Crystal & Case & Theory & Remark & Result \\
\hline
elementary step CHNH$_2$* + * → NH$_2$* + CH* on Mo(321) & - & harmonic transition-state theory on rev-vdW-DF2 & this method missed its lab check on barriers & log10 of the forward rate coefficient in s⁻¹ at 200 °C 7.8; log10 of the forward rate coefficient in s⁻¹ at 300 °C 8.8; log10 of the forward rate coefficient in s⁻¹ at 400 °C 9.5; lg(k$_{rev}$/s⁻¹) at 300 °C, site-normalised, unit coverages -7.0 \\
clean (110) facet of W & reaction MoOCl4 → MoOCl3* + Cl* at a full inhibitor layer of acetic acid (bound by AcOH → C2H3O2* + ½ H2; 7.4 per nm²), less one molecule per cell,, supercell area of 1.48 nm² & rev-vdW-DF2//r2SCAN+rVV10 & not checked against measurements; the inhibitors move aside, over an unknown barrier; the top may be a constrained point on the way into the layer & transition-state level, with the zero of energy at the separated reactants -0.47 eV \\
N-covered NiAl(110) at a coverage of 1.1 N atoms/nm², starting from the clean surface & cell area 0.92 nm² & r2SCAN+rVV10 & - & mean Bader charge (added N bonded to 3 Al and 2 Ni) -2.02 e; mean N-Al bond length (added N bonded to 3 Al and 2 Ni) 2.050 Å; mean N-Ni bond length (added N bonded to 3 Al and 2 Ni) 1.856 Å \\
a-InGaZnO (In:Ga:Zn = 3:2:1) & H that isn't a hydroxyl's at an O vacancy holding one H (charge 0; with one electron trapped on metals) & LAK on r2SCAN geometries & not checked against measurements; a learned potential made the glass; such forms are almost never the stable ones; most sites may ionize in a larger cell & average isotropic ¹H hyperfine coupling constant over 7 sites 93 MHz; minimum isotropic ¹H HFCC across 7 sites 4 MHz; ¹H isotropic hyperfine parameter (upper end of the range over 7 sites) 281 MHz; spread (1 s.d.) of the isotropic hyperfine constant a$_{iso}$ of ¹H among 7 sites 91 MHz \\
H-passivated Si$_{0.5}$Ge$_{0.5}$(100)-2×1 (one H on every dimer atom) after an uptake of 0.8 HF/nm² & recoil ejection of SiHF from the surface, center-of-mass impulse on SiHF along the outward normal, with its Si atom 1.47 Å below the highest atom and 2 Si-Si bonds to the substrate, cell area 1.22 nm², T = 0 K & r²SCAN & on a coarse k-mesh that may miss the band edges & theoretical band gap E$_g$ of the slab prior to recoil 1.77 eV \\
AlBr$_2$Cl(ads) on Al$_3$Ti(110) with Al termination & - & optB88-vdW//rev-vdW-DF2 & the same calculation in rev-vdW-DF2 missed its lab check & chemisorption or physisorption energy (negative if bound) -2.14 eV; formation energy relative to Al(s), HBr(g), HCl(g) and H$_2$(g) -5.41 eV \\
clean Cu(111) single-crystal surface & ordered monolayer of the thiol C10H5F17S (R-SH → RS* + ½ H2, R = 1H,1H,2H,2H-perfluorodecyl), Γ = 2.6 molecules nm⁻², 1/cell & r2SCAN+rVV10 on rev-vdW-DF2 geometries & this kind of calculation missed its lab check; without the metal adatoms that real thiolates bind; such changes were mostly too negative & coating-induced work function change -0.22 eV \\
isolated N⁰–Y⁰ atom pair & lowest electronic state found, relative to the separated-atom limit & scalar-relativistic Hartree-Fock & not checked against measurements & potential energy of interaction with the atoms 0.45 Å apart 798.1 eV; potential energy of interaction with the atoms 0.5 Å apart 594.6 eV; potential energy of interaction with the atoms 0.6 Å apart 348.0 eV; potential energy of interaction with the atoms 0.7 Å apart 207.1 eV; potential energy of interaction with the atoms 0.8 Å apart 122.2 eV; potential energy of interaction with the atoms 0.9 Å apart 71.24 eV \\
a-InGaZnO (In:Ga:Zn = 1:3:6) & Zn atom (bonded to 4 O; 3.07 Å from the defect) at interstitial H (charge +1; as a hydroxyl; nearest metals Zn at 2.4 Å, Zn at 2.5 Å, Zn at 2.7 Å, Ga at 2.9 Å and In at 2.9 Å) & HSE06 on r2SCAN geometries & such values missed their lab check; a learned potential made the glass & electric quadrupole interaction constant C_Q(⁶⁷Zn) 26.2 MHz \\
gas-phase reaction Mo2O4F4 → 2 MoO2F2 & - & optB88-vdW//PBE0-D3(BJ) & not checked against measurements & heat of dissociation at 298 K 40.6 kJ/mol \\
low-density a-InGaZnO$_4$ model with ρ = 5.53 g·cm⁻³ & In atom (bonded to 5 O; to 6 O without the defect; 2.43 Å from the defect) at an O vacancy holding two H (charge 0; as two H on metals; the missing O was bonded to 3 In and 1 Ga; nearest metals Ga at 1.9 Å, In at 2.3 Å, In at 2.4 Å, In at 2.8 Å and In at 3.6 Å) & r²SCAN & such values missed their lab check, which had only other elements; a learned potential made the glass; includes a lasting rearrangement of the glass & ¹¹⁵In nuclear quadrupole coupling constant (C_Q) -263 MHz; electric field gradient asymmetry parameter 0.48 \\
the gas-phase dissociation V(OiPr)⁺ → V⁺ + OiPr & - & ωB97M-V//ωB97X-D3(BJ) & not checked against measurements; unsure, as CCSD(T) disagrees & dissociation energy (T = 0 K) 4.12 eV \\
beta-Ga$_2$O$_3$ & manganese on the gallium site, Ga sublattice position coordinated by 6 O atoms, mean separation 2.00 Å, total spin magnetization 4 μB (charge state 0), 5 μB (charge state -1) & r²SCAN & the host also self-traps holes; from an extrapolated curve; such barriers missed their lab check, and real ones can be far lower & hole capture barrier E$_b$ (classical, CCD, initial charge state q = -1) 0.58 eV; nonradiative hole capture barrier in the Marcus approximation, charge state -1 before capture 0.61 eV \\
slab of Si(100)-(2×1) with each dimer atom capped by one H and HCl subsequently added at an areal density of 0.8 nm⁻² & recoil ejection of Cl from the surface, single recoil event of 5.014 eV, outermost Cl knocked outward at 0° to the surface normal, 1 Cl-Si bond to the substrate, 1.18 nm² supercell at 0 K & r2SCAN molecular dynamics & - & kinetic energy of the chlorine atom's motion normal to the surface at 10.17 fs into the trajectory 4.12 eV; kinetic energy of the chlorine atom's motion normal to the surface at 22.44 fs into the trajectory 2.83 eV; kinetic energy of the chlorine atom's motion normal to the surface at 35.64 fs into the trajectory 1.88 eV; kinetic energy of the chlorine atom's motion normal to the surface at 53.24 fs into the trajectory 1.13 eV; kinetic energy of the chlorine atom's motion normal to the surface at 77.44 fs into the trajectory 0.72 eV \\
hydroxylated α-cristobalite SiO$_2$(101) (single silanols, 4.9 OH/nm²) & surface Si atom (bonded to 3 O, and to O of the adsorbate; 1.4 Å below the adsorbate-free surface's top heavy atom) beside reacted atomic O (turned into HO2 (with OH from the slab, on Si)), surface concentration Γ = 0.61 nm⁻² & r2SCAN+rVV10 & other products may be lower & minimum Si–O bond length 1.61 Å; length of the longest silicon–oxygen bond 1.62 Å; d(Si–O_ads) 1.66 Å \\
gaseous SbCl2(NMe2)⁺ & doublet, cation of: dichloro(dimethylamido)antimony & ωB97X-D3(BJ) & - & centre-to-ligand Sb–Cl distance 2.288 Å; distance between the antimony and nitrogen atoms 2.177 Å; angle between two Sb–Cl bonds 98 degrees; smallest angle subtended at antimony by its chlorine and nitrogen neighbours 90 degrees; widest Cl–Sb–N angle 91 degrees \\